Within transition-state theory on ωB97M-V//r2SCAN+rVV10, the reaction O-[C3H9Si]* + MoO2Cl2 → O-MoOCl2(O[C3H9Si])* at a full inhibitor layer of hexamethyldisilazane (bound by SiMe3(NHSiMe3) + H* → SiC3H9* + SiC3H11N; 2.8 per nm²) on amorphous SiO2 surface with an OH density of 4.1 nm⁻² (surface cell area 1.45 nm², p = 10 Pa) (remark: not checked against measurements; one patch of a glass that a learned potential made; the slab has a lower form; with estimated vibrations) is found to have a log10[k(400 °C)/s⁻¹] for the adsorbed precursor state reacting of 0.9.